| Formula | Symmetry | Case | Theory | Result |
|---|---|---|---|---|
| MnCo | R3̄m | uniaxially strained by -2% along [112̄0] | MACE-MPA-0 (machine-learned potential) | volume per atom 11 Å^3/atom |
| MoSb₂ | Pnnm | lattice fixed to that of CrSb₂ | LDA (VWN) | calculated electronic band gap 0.0 eV |